Formula & Symmetry & Case & experiment & Method & Remark & Result \\
\hline
LiCuZnHfS$_4$ & P222 & under uniaxial strain of +2% in the [010] direction & - & r²SCAN0 & - & calculated direct band gap 3.636 eV \\
MgPb$_2$Zn$_3$Te$_6$ & P3m1 & - & - & PBEsol+D3(BJ) & - & reciprocal of the direction-averaged inverse hole effective mass 0.459 m_e \\
MgCu$_2$SiSe$_4$ & I$\bar{4}$2m & - & - & r2SCAN meta-GGA & - & reciprocal of the direction-averaged inverse hole effective mass 0.441 m_e; G$_H$ 26.12 GPa; Young's modulus (Voigt–Reuss–Hill average) 69.30 GPa; single-crystal elastic constant C11 91.05 GPa; single-crystal elastic constant C12 58.94 GPa \\
In$_2$Ga$_4$SeS$_5$ & Cm & - & - & GW (G0W0 from r²SCAN) & - & calculated VBM–CBM gap 2.28 eV \\
C$_5$H$_3$BrN$_2$O$_2$ & P1 & under an applied pressure of 4 GPa & - & rVV10 & doubtful & electron band mass 1.80 m_e \\
CdBAsO$_5$ & P3$_1$21 & - & - & DFT (PBEsol) & - & electron band mass 0.32 m_e \\
HgPb$_3$S$_2$SeTe & I4mm & - & - & DFT (PBEsol) & - & density of states within about 0.4 eV of the Fermi energy 0.207 states/eV per atom \\
CdAs2 & Pna21 & - & CdAs2 (I4122): electron mass 0.2 m_e & TASK & - & electron band mass 0.21 m_e \\
PdRu8 & I4/mmm & - & - & DFT (PBEsol) & - & density of states within about 0.2 eV of the Fermi energy 1.053 states/eV per atom; G$_H$ 192.0 GPa; Young's modulus (Voigt–Reuss–Hill average) 479.9 GPa; single-crystal elastic constant C11 593.2 GPa; single-crystal elastic constant C12 133.5 GPa; single-crystal elastic constant C13 230.5 GPa \\
Ta$_7$Co & Im$\bar{3}$m & - & - & PBEsol+DMFT & - & maximum dynamically screened moment of a d shell in the paramagnetic state 0.308 μB; largest instantaneous d-electron local moment 1.546 μB; mass enhancement m*/m 1.102 \\
Ba$_4$HgPb$_2$ & R$\bar{3}$m & - & - & HSE06 hybrid DFT & - & calculated direct band gap 0.734 eV \\
antiperovskite Sr3SnO & Pm-3m & -3% biaxial strain in the (001) plane, other dimensions held & - & EV93 & - & calculated VBM–CBM gap 0.00 eV \\
Mo$_2$IrAg$_2$Pt$_3$ & Pmm2 & under uniaxial strain of -3% in the [001] direction & - & r2SCAN meta-GGA & - & cell volume per atom 15.3 Å³ per atom \\
V$_3$Ag$_2$ & I4/mmm & in the unit cell of Ti$_3$Ag$_2$ & - & r2SCAN meta-GGA & - & average distance from each atom to its closest neighbor 2.726 angstrom; average V-site bond length (8 nearest neighbors) 2.682 angstrom \\
Fe$_6$GaGe & P4/mmm & - & - & DFT (PBEsol) & - & density of states within about 0.2 eV of the Fermi energy 0.519 states/eV per atom; spin polarisation in the vicinity of the Fermi level -61.09 %; maximum local spin moment 2.291 μB \\
SiCl$_2$F$_3$At & Cmce & under an applied pressure of 0.5 GPa & - & HSE06+D3 & doubtful: the cell isn't fully relaxed & cell volume per atom 23.3 Å³ per atom \\